{"formula": "TaCu", "sg": "Pm-3m", "xc": "BLYP", "electronic DOS in a window of about ±0.2 eV centered on the Fermi energy [states/eV per atom]": 0.550, "⟨vF⟩ [10⁵ m/s]": 3.619}